Simulation summary

With evGW0@r2SCAN, we obtain for Sn3S5Se in R3 a theoretical min. direct gap of 2.518 eV.
Calculations on InSeCl7 in P1 (at 4 GPa) with MACE-MPA-0+D3(BJ) (machine-learned potential) yield a volume of 24.0 Å^3/atom.
With r2SCAN+D3(BJ), we obtain for Bi4HgZnRb4Cs4 in C2/m (at 0.5 GPa) a m_e* of 0.25 m0.
With DFT (PBEsol), we obtain for ZnNi9Sb2 in I4/mmm (ordering with I4/mmm symmetry, 67% of pairs unlike) a volume of 11.9 Å^3/atom.
With DFT (LDA), we obtain for CrTi2Zr2N5 in Cm (spin-parallel state) a magnetic moment of 0.20 μ_B/atom.
With DFT (PBEsol), we obtain for Cd2Ca6N in Fm-3m a volume of 27.6 Å^3/atom.
Calculations on Al2Ta in P6422 with DFT (r2SCAN) yield a volume of 16.6 Å^3/atom.
With hybrid DFT (HSE06), we obtain for AuK2Rb2Br2Cl in P2/m (biaxial ε_∥ = +3.6%, (001) plane) a theoretical min. direct gap of 3.788 eV, an energy relative to the unstrained structure of 5.080 meV per atom and an average in-plane stress (tensile positive) of 0.603 GPa.
Calculations on alpha-lead dioxide (uniaxially strained by -1.6% along [100]) with BEEF-vdW yield an energy relative to the unstrained structure of 0.847 meV per atom and a σ (uniaxial, tension positive) of -1.154 GPa.
Calculations on NiIr7 in Fm-3m (uniaxially strained by -1.5% along [110]) with PET-OMat-S (machine-learned potential) yield an energy relative to the unstrained structure of 4.841 meV per atom and a σ (uniaxial, tension positive) of -7.464 GPa.
Calculations on ZrTi2SeS5 in Cm with OFR2 yield a theoretical min. direct gap of 0.766 eV.
Calculations on AlCo2Fe in P4/mmm with DFT (PBEsol) yield a volume of 11.1 Å^3/atom.
With DFT (PBEsol), we obtain for indium(I) sulfide in C2/m a mean distance d_avg of the 5 nearest atoms from the S site of 2.738 Å.
Calculations on FeAcLiH6 in P3m1 (uniaxially strained by -0.5% along [0001]) with DFT (PBEsol) yield an energy relative to the unstrained structure of 0.092 meV per atom and a σ (uniaxial, tension positive) of -0.448 GPa.
Calculations on VNa2CsO4 in I-42m with DFT (PBEsol) yield a m_e* of 1.74 m0.
With hybrid DFT (HSE06), we obtain for Cu2Na4PSb in Amm2 a ΔE_f of -0.40 eV atom⁻¹.
With PET-OMat-S (machine-learned potential), we obtain for Cd3Fe4Ge in P4/mmm a single-crystal elastic constant C44 of 57.63 GPa, a Poisson's ratio ν_H in the Hill approximation of 0.299, a polycrystalline P-wave velocity of 3.758 km s⁻¹, an isotropic aggregate V_S of 2.013 km s⁻¹ and an elastic Debye temperature θ_D of 270.0 K.
With SCAN, we obtain for Tl2WBr6 in Fm-3m a density of states within about 0.2 eV of the Fermi energy of 1.122 states/eV per atom.
With GLLB-SC, we obtain for Ba2NCl in R-3m a m_e* of 0.60 m0.
With DFT (PBEsol), we obtain for defect chalcopyrite CdAl2Se4 in I-4 a m_e* of 0.18 m0.
With PBEsol+DMFT, we obtain for L12 Mn3Ge (under biaxial strain of +1.6% in the (111) plane, other dimensions fixed) a theoretical E_gap of 0.00 eV. Measurements on unstrained Mn3Ge (phase not stated) find a band gap of 0 eV (a metal, no gap).
With DFT (PBEsol), we obtain for NiV11 in Immm a bulk modulus B of 201 GPa.
Calculations on tetragonal dimolybdenum boride in I4/mcm with DFT (r2SCAN) yield a density of states within about 0.2 eV of the Fermi energy of 0.655 states/eV per atom.
With mBEEF, we obtain for TiRu2MoN4 in P-3m1 a density of states within about 0.2 eV of the Fermi energy of 0.899 states/eV per atom.